DFT results

[r²SCAN+rVV10] hydroxylated m-ZrO2(-111) with 4.5 × 10¹⁴ bridging OH/cm², tetrakis(dimethylamido)zirconium adsorbed on a full inhibitor layer of (dimethylamino)trimethylsilane (bound by SiMe3(NMe2) + H* → SiC3H9* + C2H7N; 3.0 per nm²), 1.33 nm² of surface per supercell: shortest zirconium–hydrogen distance, from the molecule to an inhibitor = 3.30 Å, Zr height of the precursor above the pristine layer's top heavy atom = 3.1 Å, q_Bader of the adsorbed molecule = 0.02 e